mBEEF predicts that the point defect V_{O}× (site 4 of 8) in MgGeNb₂O₈ in No. 8 (pure-element reservoirs, 36-atom supercell) (remark: doubtful: it includes the strain energy of another functional's geometry) has a defect formation energy of 6.11 eV. HSE06 gives the point defect V_{S}× in anhydrite III (calcium sulphate) in No. 181 (pure-element reservoirs, 54-atom supercell) a defect formation energy of 9.62 eV. MACE-MPA-0 (machine-learned potential) gives the point defect V_{Pt}× (site 2 of 2) in Fe₂Pt₃ intermetallic in No. 43 (in the platinum-rich limit, using a cell of 30 atoms) a defect formation energy of 1.54 eV. r2SCAN gives a neutral Al vacancy (site 5 of 5) in Mo2CoAl9 in P1 (36-atom cell, from the pure elements) a defect formation energy of 2.19 eV. optB88-vdW gives the point defect V_{Sr}× in strontium zinc antimonide SrZn₃Sb₃ in No. 148 (pure-element reservoirs, 28-atom supercell) (remark: doubtful: it includes the strain energy of another functional's geometry) a defect formation energy of 3.13 eV. PET-OMat-S (machine-learned potential) gives the point defect Al_{U}× in UAu₂Al₂ intermetallic in No. 67 (pure-element reservoirs, 30-atom supercell) (remark: not the ground state; doubtful) a defect formation energy of 1.24 eV. MACE-MPA-0 (machine-learned potential) gives the point defect Au_{La}× (14-fold site) in La₅Pd₂Au intermetallic in No. 140 (pure-element reservoirs, 32-atom supercell) a defect formation energy of -1.40 eV. AM05 gives a neutral Sc-on-Ir antisite in Sc3Ir2NiSn3 in P31m (27-atom cell, from the pure elements) (remark: doubtful: it includes the strain energy of another functional's geometry) a defect formation energy of 1.78 eV. PET-MAD-S 1.6 (machine-learned potential) predicts that a neutral Pt-on-Ag antisite (site 5 of 7) in PtPdAg14 in Amm2 (32-atom cell, from the pure elements) has a defect formation energy of 0.04 eV. BEEF-vdW predicts that the point defect Ga_{In}× (site 1 of 2) in indium gallium arsenide In₄GaAs₅ in No. 119 (pure-element reservoirs, 30-atom supercell) (remark: doubtful: it includes the strain energy of another functional's geometry) has a defect formation energy of -0.43 eV. r2SCAN gives the point defect Bi_{Ba}× in barium bismuth phosphide Ba₄BiP in No. 123 (pure-element reservoirs, 24-atom supercell) a defect formation energy of 0.15 eV. SOGGA11 gives the point defect V_{Ag}× (site 1 of 2) in silver zinc chloride Ag₂ZnCl₄ in No. 82 (pure-element reservoirs, 35-atom supercell) (remark: doubtful: it includes the strain energy of another functional's geometry) a defect formation energy of 0.44 eV. PBEsol predicts that a neutral La-on-Zr antisite in La2Zr2O5Te2 in I4/mmm (33-atom cell, from the pure elements) has a defect formation energy of 0.35 eV. PBEsol predicts that the point defect P_{Cd}× in lithium cadmium phosphide Li₄CdP₂ in No. 166 (pure-element reservoirs, 28-atom supercell) has a defect formation energy of 0.36 eV. optB88-vdW predicts that the point defect V_{Pd}× (14-fold site) in Pd₃Ni₃Ag₂Sn₄ intermetallic in No. 10 (pure-element reservoirs, 24-atom supercell) (remark: doubtful: it includes the strain energy of another functional's geometry) has a defect formation energy of 0.20 eV. r2SCAN gives a neutral Mn-on-Po antisite in Ba2PoMnO6 in Fm-3m (40-atom cell, from the pure elements) (remark: not the ground state) a defect formation energy of -1.52 eV.